Computed values

* a shorted capacitor of wurtzite Al0.67Sc0.33N (0001) between Ti-ended TiN(111) electrodes, 8 cation planes thick, ordered alloy with zigzag chains of the rarer cation, rock-salt TiN strained to fit the film, single domain, with 1/3 N added for each outermost cation at its top interface: spin-polarized r2SCAN+rVV10 on geometries relaxed without spin (remark: not checked against measurements; the electrode is strained by up to 5.6%; an interface reacted) Eup − E_down per unit area -0.69 J/m^2
* In adatom defect in free-standing monolayer phosphorene: r2SCAN+rVV10 (remark: depends on the cell's size; a carrier spreads over the cell; such values missed their lab check) (+/0) donor level above the valence band 0.59 eV, (+/0) donor level below the conduction band 0.44 eV, charge-state transition energy E(+1/0) on the absolute vacuum scale -4.61 eV